Sc2SeTe2 (space group Imm2); r²SCAN+rVV10; shear modulus: 30 GPa; Young's modulus: 73 GPa
KLi2VSi4O12 (space group C2); r²SCAN; shear modulus: 32 GPa; Young's modulus: 84 GPa